Calculated properties

crystal, space group, case, functional, result
KNa2LaI6, "R3, #146", ε_biax = +1.5% in the (0001) plane, PBE0, calculated band gap 5.25 eV
KMgAsCl6, "P312, #149", -, DFT-PBEsol, bulk modulus 18 GPa